Simulation summary

1. B2NP (space group Cm), -1.5% uniaxial strain parallel to [010]: LDA volume 9 Å³ per atom
2. pyrite PtP2: PET-OMAD-S (machine-learned potential) shear modulus (Hill average) 98.90 GPa, Young's modulus (Hill average) 248.8 GPa, elastic constant C11 359.8 GPa, elastic constant C12 77.04 GPa, elastic constant C44 77.60 GPa, Poisson's ratio (Hill average) 0.258